| compound | space group | system | method | remark | result |
|---|---|---|---|---|---|
| VMnIrRh | Pmmm, No. 47 | - | DFT-PBEsol | doubtful | net magnetic moment 0.4 μB per atom |
| TaCo2 | I4/mmm, No. 139 | - | PET-OMat-S (machine-learned potential) | doubtful: the cell is unstable against strain in DFT | bulk modulus 205 GPa |
| AgAl4 | R-3m | - | DFT-r2SCAN | - | volume 16 Å³ per atom |
| Zr8Co2N | C2/m, No. 12 | - | vdW-DF | doubtful: it includes the strain energy of another functional's geometry | formation energy -0.5 eV per atom |
| TlSe-type In0.5Ga0.5Se | - | +3.6% biaxial strain in the (001) plane, other dimensions held | DFT-HSE06 | - | computed band gap 0.4 eV |
| GdYO4 | Cm, No. 8 | - | DFT-HSE06 | - | largest spin moment on one atom 6.842 μB |
| ordered Mg0.25Zn0.75Po | P-43m, No. 215 | - | DFT-HSE06 | - | computed smallest direct gap 0.707 eV |
| Lu3CoO | R-3c | - | DFT-PBEsol | - | density of states within about 0.2 eV of the Fermi level 0.866 states/eV per atom |